Simulation summary

1. gaseous AlCl(OH), name: chloro(hydroxo)aluminium: ωB97M-V//ωB97X-D3(BJ) Al(3s) character of the hole left by vertical ionisation 50 %, Al(3p) character of the hole left by vertical ionisation 19 %, Cl(3p) character of the hole left by vertical ionisation 13 %, O(2p) character of the hole left by vertical ionisation 10 %, hole-orbital weight outside the occupied free-atom shells (vertical ionization) 7 %, rms radius of the orbital vacated by ionization without geometry relaxation 1.8 Å
2. pristine am-InGaZnO4 surface, surface O atom (bonded to H, Ga and In; donating an H bond to O; 0.3 Å below the adsorbate-free surface's top heavy atom) beside reacted HBr (split into Br (on Zn) and H (on O)), coverage 0.86 per nm²: PBEsol ΔSCF on r2SCAN+rVV10 geometries (remark: its lab check passed, but had no case like this; one small patch, and a learned potential made the glass; other products may be lower) binding energy E_b of the oxygen 1s level with respect to the vacuum level of the surface without adsorbates (calibrated to one measured line) 538.23 eV, binding energy offset of the oxygen 1s photoemission peak from the substrate's own peak 2.15 eV
3. the aqueous oxidation of the Si-C bond of Si(OSiH3)3-CH3 (a cluster model of a low-k organosilicate) by H2O2, 3 further explicit waters, etchant at 1 mol/L, multistep oxidation: ωB97M-V/C-PCM//B3LYP-D4 (remark: this method missed its lab check; in ωB97M-V/SMD it lies below a neighboring minimum, so is no barrier from that side) Gibbs free energy of the first transition state (Si-O bond formation and 2 H transfers) relative to the separated reactants at 25 °C 111.9 kJ mol⁻¹
4. aqueous reaction CH3C(O)OOH + H16Si10 (SMILES [SiH2]1[SiH]2[SiH2][SiH]3[SiH2][SiH]1[SiH2][SiH]([SiH2]2)[SiH2]3) → CH3COOH + H16OSi10 (SMILES O[Si]12[SiH2][SiH]3[SiH2][SiH]([SiH2][SiH]([SiH2]3)[SiH2]1)[SiH2]2), undissociated molecules at 1 mol/L in pure water, no explicit solvent: DLPNO-CCSD(T)/CBS//B3LYP-D4 plus ωB97M-V/SMD solvation (remark: checked against only a few measurements) G(products) − G(reactants) at 25 °C -405.0 kJ mol⁻¹
5. gas-phase reaction SiH3OCH(CH3)2 → SiHOCH(CH3)2 + H2: CCSD(T)//PBE0-D3(BJ) (remark: not checked against measurements) 298 K enthalpy of reaction 176.6 kJ mol⁻¹
6. *HCO → *CO + *H on RuAl(100) (Al-terminated): RPBE//rev-vdW-DF2 (remark: not checked against measurements) reaction energy relative to isolated adsorbed species, without coadsorbate interactions 0.13 eV
7. gas-phase bond fission of NSi2H6 yielding SiH3NSiH2 + H, parent molecule: disilylaminyl radical: r2SCAN-D4//ωB97X-D3(BJ) (remark: not checked against measurements) ΔE_diss(0 K) 1.86 eV
8. MFM capacitor of tetragonal (P4mm) KNbO3 (001) with its Ni-terminated NiAl(001) top and bottom electrodes shorted, 17 cation planes thick, ending in NbO2, CsCl-type NiAl strained to fit the film, abrupt single-domain model: r2SCAN+rVV10 (remark: not checked against measurements; sensitive to the k-mesh; carriers spilled into the film in r2SCAN+rVV10, so barriers and fields reflect a pinned band edge, not the interface) out-of-plane internal field E_int in the film (positive if parallel to the polarization) -1.2 MV/cm
9. wurtzite AlN (P63mc), Cr on Al's site, charge +1, 2 unpaired electrons, no free-carrier scattering, 1e20 defects/cm³: PBEsol (partly with r2SCAN force constants) + T-matrix and Boltzmann transport (remark: the same calculation in r2SCAN missed its lab check on dopants that give free carriers; the defect's scattering is probably a little low; leaves out scattering by the defect's spin or reorientation) average phonon-defect relaxation rate 1/τ at 2 THz, force-constant change only 0.12 ns⁻¹, average phonon-defect relaxation rate 1/τ at 3 THz, force-constant change only 0.61 ns⁻¹, average phonon-defect relaxation rate 1/τ at 4 THz, force-constant change only 1.9 ns⁻¹, average phonon-defect relaxation rate 1/τ at 6 THz, force-constant change only 17 ns⁻¹, average phonon-defect relaxation rate 1/τ at 8 THz, force-constant change only 30 ns⁻¹, average phonon-defect relaxation rate 1/τ at 12 THz, force-constant change only 29 ns⁻¹
10. Si(100)-(2×1), with one H on each dimer atom, reaction Si-H* + SiHCl3 → Si-Cl* + SiH2Cl2 (ligand's swap with surface hydrogen), 1.18 nm² cell: RPBE//r2SCAN+rVV10 (remark: not checked against measurements) adsorption energy E_ads of the reactant (negative = exothermic) 0.25 eV, ΔE_rxn (separated reactants → separated products) 0.06 eV, ΔE (separated reactants → adsorbed products, before desorption) 0.26 eV, desorption energy of the gaseous byproduct -0.20 eV
11. wurtzite CoO(0001) with 5.7 bridging OH per nm² (a model of cobalt's native oxide), MoCl5 adsorbed on a full inhibitor layer of acetylacetone (enol) (bound by Hacac + OH* → C5H7O2* + H2O; 2.8 per nm²), 1.40 nm² cell: transition-state theory on r2SCAN+rVV10 (remark: not checked against measurements; a surface atom is drawn up, over an unknown barrier; with estimated vibrations) molecular desorption activation energy from the local Arrhenius slope at 400 °C 3.32 eV, log10 A (s⁻¹), molecular desorption, 400 °C 17.7, log10 of the rate coefficient for molecular desorption in s⁻¹ at 250 °C -14.3, log10 of the rate coefficient for molecular desorption in s⁻¹ at 400 °C -7.1, log10 of the rate coefficient for molecular desorption in s⁻¹ at 550 °C -2.6
12. the reaction CH3N(C)CH2CNC* → CH3N(C)CH2C* + CN* on Ni(111): rev-vdW-DF2 (remark: this method missed its lab check) activation barrier relative to the adsorbed reactant 0.45 eV